* Sc4Pd3Cu(111) slab [P4/mmm]: DFT-r2SCAN work function Φ 3.5 eV
* tetragonal V5Si3(101) slab: DFT-r2SCAN work function Φ 4.3 eV
* Ho4Tl5 [P63/mcm], (10-10) surface: DFT-r2SCAN work function Φ 3.5 eV
* α-MoSi2(101) slab: r2SCAN+rVV10 work function Φ 5.1 eV; vs measured: MoSi2 (I4/mmm): work function 4.73 eV
* CuAsTe(010) slab [Pnma]: DFT-r2SCAN work function Φ 5.0 eV
* SmPt2Cu3 [P6/mmm], (21-31) surface: DFT-r2SCAN work function Φ 4.2 eV
* FeNi2 [Immm], (013) surface: DFT-r2SCAN work function Φ 4.9 eV
* HfZnGe2(111) slab [P4/nmm]: DFT-r2SCAN work function Φ 4.5 eV
* Ni2SnSe3(0001) slab [P-3m1], spin-restricted: DFT (LDA) work function Φ 4.8 eV
* ZrTe3 [P21/m], (001) surface: r2SCAN+D4 work function Φ 5.0 eV
* Ca2Pd6Sb(20-25) slab [R-3m]: DFT-r2SCAN work function Φ 4.0 eV
* Ca2Ni2Cu(001) slab [Immm], spin-restricted: DFT-r2SCAN work function Φ 2.3 eV
* CsCl-type YZn(111) slab: DFT-r2SCAN work function Φ 3.2 eV
* HfCuGe(210) slab [Pnma]: DFT-r2SCAN work function Φ 4.3 eV
* Li2Sc3Pt3 [P63/mcm], (21-30) surface: DFT-r2SCAN work function Φ 3.6 eV
* Sc5Sb2Te2(011) slab [Cmce]: r2SCAN+rVV10 work function Φ 3.6 eV
* Ba2Pd7(0001) slab [R-3m]: DFT-r2SCAN work function Φ 2.3 eV
* Gd2Pt(010) slab [Pnma]: DFT-r2SCAN work function Φ 3.2 eV
* Rh2InTe [P21/c], (210) surface: DFT-r2SCAN work function Φ 4.4 eV
* V6CoRh [Pm-3], (321) surface: DFT-r2SCAN work function Φ 4.0 eV
* Nb21S8(310) slab [I4/m]: r2SCAN+rVV10 work function Φ 3.6 eV
* CaAl5(11-21) slab [P6/mmm]: r2SCAN+rVV10 work function Φ 4.0 eV
* V6MnSi(201) slab [Pm-3]: DFT-r2SCAN work function Φ 4.4 eV
* ScAu2 [I4/mmm], (112) surface: DFT-r2SCAN work function Φ 3.5 eV